wurtzite gallium arsenide / PBE+D3 / hole mass (harmonic mean over directions): 0.100 m_e [measured: GaAs (F-43m): hole mass = 0.51 m_e (density-of-states)]
LaBiTe2F2 (P3m1, trigonal), superlattice with a 2 + 2 repeat / DFT-PBEsol / hole mass (harmonic mean over directions): 0.822 m_e
SnSSe (I2_12_12_1, orthorhombic) / DFT-PBE (remark: doubtful) / hole mass (harmonic mean over directions): 0.640 m_e
MgCdGe2As4 (I-4), 1 + 1 superlattice / DFT-r2SCAN / hole mass (harmonic mean over directions): 0.136 m_e